Calculated properties

## Mg3H4O [P3m1, trigonal], temperature: 300
r²SCAN+rVV10 results
maximum over directions of the lattice thermal conductivity (LTC) at 300 K using r²SCAN with a dispersion correction: 27.5 W/m-K
isotopically pure average lattice thermal conductivity at 300 K (r2SCAN, BTE): 19.81 W/m-K
r2SCAN BTE 4ph share of heat-carrying phonon scattering at T = 300 K: 6.0 %
phonon mean-free-path at a normalised accumulated thermal conductivity of 0.5 at 300 K (Peierls–Boltzmann equation, r²SCAN): 24.2 nm
aa component of the lattice thermal conductivity tensor at 300 K (BTE with r2SCAN force constants): 27.52 W/m-K
lattice contribution to the thermal conductivity along b at 300 K (Boltzmann transport, r2SCAN meta-GGA): 27.52 W/m-K